Calculated properties

Calculations on MoCd12 [Im-3] with DFT-r2SCAN yield a volume of 22 Å³/atom.
With DFT-PBEsol, we obtain for ScMnNS [P4/mmm] a volume of 13 Å³/atom.
With SevenNet-0 (machine-learned potential), we obtain for Mg4CoCu3 [P4/mmm] a volume of 15 Å³/atom.
Calculations on WNi2Si3 [Pmc21] (-0.75% biaxial strain in the (100) plane) with DFT-r2SCAN yield a volume of 13 Å³/atom.
With DFT (LDA), we obtain for GeIn4STe6 [P-3m1] a volume of 28 Å³/atom.
With DFT-r2SCAN, we obtain for Nb2W2CN2 [C2] (ordered C2 structure) a volume of 12 Å³/atom.
With EAM (force field), we obtain for TaCo4Cu [F-43m] (+1.5% (001) biaxial strain) a volume of 13 Å³/atom.
Calculations on H5PCl2 [Imm2] with vdW-DF2 yield a volume of 19 Å³/atom.